{"formula": "Sb2PoSe2", "sg": "R-3m", "xc": "rev-vdW-DF2", "formation energy from the elements [eV per atom]": -0.13}
{"formula": "BaHg", "sg": "Pm-3m", "xc": "r²SCAN+rVV10", "formation energy from the elements [eV per atom]": -0.60}
{"formula": "TlAg5CdSe4", "sg": "Cm", "xc": "r²SCAN+rVV10", "formation energy from the elements [eV per atom]": -0.23}
{"formula": "silicon diphosphate", "sg": "P63/m", "xc": "r2SCAN meta-GGA", "formation energy from the elements [eV per atom]": -2.50}